crystal, system, theory, remark, result
bare (0001) face of ruthenium, "reaction HfCl4 → HfCl3* + Cl* at a full inhibitor layer of 1-octanethiol (bound by OctSH → C8H17S* + ½ H2; 5.7 per nm²), 1.57 nm² periodic slab, gas held at 10 Pa", transition-state theory on rev-vdW-DF2//r2SCAN+rVV10, "not checked against measurements; from a constrained structure, not a true saddle; the top may be a constrained point on the way into the layer; with estimated vibrations", "common logarithm of the forward reaction rate coefficient (per second, from the adsorbed state) at 250 °C -21.0"
bare (111) face of copper, "reaction [C4H9N]H* + RuO4 → [C4H9N]ORuO2(OH)* at a full inhibitor layer of butylamine (bound by BuNH2 → C4H10N* + ½ H2; 6.1 per nm²), 1.48 nm² periodic slab, gas held at 10 Pa", transition-state theory on optB88-vdW//r2SCAN+rVV10, "not checked against measurements; an unconfirmed saddle; the adsorbed precursor is ionized, so this holds only at about one per cell; with estimated vibrations", "common logarithm of the forward reaction rate coefficient (per second, from the adsorbed state) at 250 °C 0.0"
monoclinic HfO₂(001) after amination to coverages of 3.8 nm⁻² bridging NH₂ and 3.8 nm⁻² bridging OH, "reaction N-H* + HfCl4 → N-HfCl3* + HCl at a full inhibitor layer of butanethiol (bound by BuSH + NH2* → C4H9S* + NH3; 3.8 per nm²), less one molecule per cell,, 1.06 nm² periodic slab, gas held at 10 Pa", transition-state theory on ωB97M-V//r2SCAN+rVV10, not checked against measurements; an unconfirmed saddle; the slab has a lower form; with estimated vibrations, "common logarithm of the forward reaction rate coefficient (per second, from the adsorbed state) at 250 °C -9.1"
bare (110) face of tungsten, "reaction W-[C4H11Si]* + HfCl4 → W-HfCl3* + [C4H11Si]Cl at a full inhibitor layer of butylsilane (bound by SiH3(nBu) → SiC4H11* + ½ H2; 4.7 per nm²), 1.48 nm² periodic slab, gas held at 10 Pa", transition-state theory on optB88-vdW//r2SCAN+rVV10, "not checked against measurements; from a constrained structure, not a true saddle; with estimated vibrations", "common logarithm of the forward reaction rate coefficient (per second, from the adsorbed state) at 250 °C -17.8"
amorphous Al2O3 with 7.2 OH per nm², "reaction O-[C4H11Si]* + MoO2Cl2 → O-MoOCl2(O[C4H11Si])* at a full inhibitor layer of butylsilane (bound by SiH3(nBu) + H* → SiC4H11* + H2; 2.7 per nm²), 1.11 nm² cell, gas at 10 Pa", transition-state theory on optB88-vdW//r2SCAN+rVV10, "not checked against measurements; from a constrained structure, not a true saddle; one patch of a glass that a learned potential made; the slab has a lower form; with estimated vibrations", "common logarithm of the forward reaction rate coefficient (per second, from the adsorbed state) at 400 °C 6.4"
"dried amorphous SiO2, with strained, exposed Si and 1.4 free OH per nm²", "reaction [C6H5N]H* + Ru(EtCp)2 → [C6H5N]Ru(EtCp)* + EtCpH (Ru(EtCp)2 = bis(ethylcyclopentadienyl)ruthenium) at a full inhibitor layer of aniline (bound by aniline → C6H6N* + H*; 1.4 per nm²), less one molecule per cell,, 1.45 nm² cell, gas at 10 Pa", transition-state theory on HSE06-D3(BJ)//r2SCAN+rVV10, not checked against measurements; crowded by its periodic images; one patch of a glass that a learned potential made; the slab has a lower form; with estimated vibrations, "common logarithm of the forward reaction rate coefficient (per second, from the adsorbed state) at 250 °C -19.5"
O-terminated TiN(111) with 1 ML O on the sites of the next N layer and H on 1/3 of the O atoms, "reaction O-H* + Ru(PhEt)(Et-chd) → O-Ru(Et-chd)(PhEt·H)* (Ru(PhEt)(Et-chd) = (1-ethyl-1,4-cyclohexadiene)(ethylbenzene)ruthenium), 0.93 nm² periodic slab, gas held at 10 Pa", transition-state theory on optB88-vdW//r2SCAN+rVV10, r2SCAN+rVV10 missed its lab check on sticking probabilities; a higher saddle may lie on the way; a structure isn't fully relaxed; crowded by its periodic images; with estimated vibrations, "common logarithm of the forward reaction rate coefficient (per second, from the adsorbed state) at 250 °C -2.2"